Simulation summary

KLiHI [P4mm, tetragonal], biaxially strained by -1.5% in the (100) plane / PBE+D3(BJ) (remark: doubtful) / hole eff. mass (directional harmonic avg.): 0.603 m_e
defect chalcopyrite ZnGa$_{2}$Se$_{4}$ [I$\bar{4}$, tetragonal] / r²SCAN / hole eff. mass (directional harmonic avg.): 0.348 m_e
CrI2 [P21], +1.5% biaxial strain in the (010) plane / r²SCAN+D3(BJ) (remark: doubtful) / hole eff. mass (directional harmonic avg.): 2.109 m_e
hexagonal BN, biaxially strained by -3% in the (0001) plane / LDA (remark: doubtful) / hole eff. mass (directional harmonic avg.): 0.858 m_e
platinum zirconium sulfide PtZrS$_{4}$, nanosheet / r²SCAN+rVV10 / hole eff. mass (directional harmonic avg.): 1.160 m_e
monoclinic Li$_{2}$TiO$_{3}$ / GGA-PBEsol (remark: doubtful) / hole eff. mass (directional harmonic avg.): 1.562 m_e
InAl3Sb4 [Amm2], +2% uniaxial strain along [001], other dimensions held / GGA-PBE / hole eff. mass (directional harmonic avg.): 0.090 m_e / ΔE vs. the undeformed cell: 2.703 meV per atom / stress along the uniaxial loading direction (positive for tension): 1.372 GPa
zirconium titanium oxide ZrTiO$_{4}$ [P$\bar{4}$m2, tetragonal], 6 GPa / RPBE (remark: doubtful) / hole eff. mass (directional harmonic avg.): 1.145 m_e